Calculated properties

Compound, Theory, Calculated band gap [eV]
rock-salt tin monophosphide, hybrid DFT (HSE06), 0.0